First-principles data

Formula  Symmetry  System  Theory  Remark  Result
H-covered Si(001)-2×1, strained by +1.5% in its plane  -  neutral N atom on Si's site, 2.44 nm² cell  RPBE//r2SCAN+rVV10  r2SCAN+rVV10 missed its lab check  segregation energy, layer 9 → top layer, referenced to ½ H2 for the H released from that site, negative if favourable -1.45 eV
sapphire (Al2O3)  -  cobalt substituting for aluminum, total magnetic moment 3 μB for q = -1 and 2 μB for q = -2  HISS  such values missed their lab check  free-to-bound emission linewidth at 0 K (electron capture in charge state -1) 0.73 eV; free-to-bound emission linewidth at 0 K (hole capture in charge state -2) 0.76 eV
In-Ga-Zn oxide (amorphous, 1:4:1 metal atomic ratio)  -  O atom (of a hydroxyl; neighbours Ga at 1.89 Å (which has 5 O), Ga at 1.90 Å (4 O); H at 1.002 Å; 1.0 Å from the defect) at interstitial H (charge -1; as a hydroxyl; nearest metals Ga at 2.3 Å, Ga at 2.4 Å, Ga at 2.6 Å, Ga at 2.7 Å and Ga at 2.8 Å)  HSE06 ΔSCF on r2SCAN geometries  a learned potential made the glass; metals trap two of the electrons, and in HSE06 such forms are almost never as stable as charge +1; includes a lasting rearrangement of the glass; without the cell's charged background, about 0.2 eV higher per unit of positive charge  O 1s core-level shift (CLS) from the mean O binding energy in the pristine film 1.75 eV
beta-Si3N4  P63/m  oxygen substituting for nitrogen paired with a nitrogen vacancy defect, N sites with 3 Si ligands, mean bond length 1.73 Å, and 3 Si ligands, mean bond length 1.74 Å, net spin moment 0 μB when the charge is +2 and 1 μB when it is +1, metastable geometry at charge +1  HISS  one charge is never the lowest (negative U); the pair isn't bound at some charges; such barriers missed their lab check, and real ones can be far lower  Marcus-theory energy barrier to electron capture, initial charge +2 0.98 eV; classical hole-capture energy barrier from the crossing of the configuration-coordinate curves, initial charge +1 2.14 eV; Marcus hole-capture barrier, q = +1 1.78 eV
β-Ga2O3  C2/m  Al on Ga's site next to interstitial O, charge +1, at a 6-fold site of Ga and a 3-fold site of O, C1 symmetry, local vibrational mode: the only one, mainly a stretch of O-O  r2SCAN meta-GGA  its lab check passed, but had no case like this  wave number within the harmonic approximation 1167 cm^-1; harmonic frequency ω with the defect oxygen atom labeled as ¹⁸O instead of ¹⁶O 1133 cm^-1; localized-mode frequency in the harmonic approximation with an O at 1.33 Å from the defect's O labeled as ¹⁸O rather than ¹⁶O 1136 cm^-1
gaseous GeMe3(OMe)  -  name: methoxytrimethylgermane  binary-encounter-Bethe (BEB) theory on G0W0 levels//ωB97X-D3(BJ)  not checked against measurements  energy of the electron-impact ionisation cross-section maximum 73 eV
m-ZrO2  -  chlorine substituting for oxygen paired with niobium substituting for zirconium, charge 0, spin 1, on the O site with 3 Zr at a mean 2.09 Å, about C1 symmetry, nucleus: O with 3 Zr at 2.15 to 2.24 Å and 1 Nb at 2.24 Å, 2.24 Å from the atom with the most spin  PBEsol on HSE06 geometries  -  Fermi contact hyperfine coupling a_iso of ¹⁷O 1.47 MHz; ¹⁷O anisotropic hfi parameter (A∥ − a)/2 1.11 MHz; ¹⁷O quadrupole coupling constant -1.47 MHz; ∫(ρ↑ − ρ↓) dV over the atom's Voronoi cell 0.047 electrons
gaseous GaCl2(NC4H8)  -  name: dichloro(pyrrolidino)gallium  binary-encounter-Bethe (BEB) theory on G0W0 levels//ωB97X-D3(BJ)  not checked against measurements  energy of the electron-impact ionisation cross-section maximum 74 eV